Calculated properties

Task: estimate the r2SCAN meta-GGA result for N at the coincidence interface of Ir(111) with N-terminated WC-type TaN(0001) (most stable interstitial site that displaces no host atom, one solute atom per 1.02 nm², matched at 16:13 surface cells, rotated by 13.9°, TaN strained by 2.7% and 2.7%) (remark: not checked against measurements; an idealized interface, with no sites tried inside the TaN).
Answer: segregation energy from an interstitial site in bulk Ir (negative if bound) -1.46 eV